DFT results

Formula	Symmetry	Case	Functional	Result
β-Si3N4	P63/m	P on Si's site next to interstitial H, charge -2, C1 symmetry	RPBE at r²SCAN's lattice	d(H–N) at the defect 1.030 Å; H···N distance from the defect H atom to the nearest acceptor it points toward 1.973 Å
gallium(III) nitride (GaN)	-	interstitial H atom, charge +1, C3v symmetry	RPBE at r²SCAN's lattice	d(H–N) at the defect 1.013 Å
h-BN	P63/mmc	Mg on B's site next to interstitial H, at the measured lattice, charge 0, Cs symmetry	HSE	d(H–N) at the defect 1.021 Å; H···N distance from the defect H atom to the nearest acceptor it points toward 2.177 Å
aluminum nitride (AlN)	-	Sc incorporated on the Al sublattice neighboring an interstitial H atom, charge +1, Cs symmetry	PBEsol at r²SCAN's lattice	d(H–N) at the defect 1.048 Å; H···N distance from the defect H atom to the nearest acceptor it points toward 2.119 Å